DFT results

## Ti4CrN5 (R-3m)
GGA-PBEsol results
lattice constant a: 2.971 Å
unit cell dimension c: 35.71 Å